Formula; Method; Lowest Γ-point phonon frequency excluding acoustic modes (imaginary reported as negative) [cm^-1]; ε∞ (isotropic average)
cubic perovskite PbSnO₃; DFT (PBE); -111.0; 6.253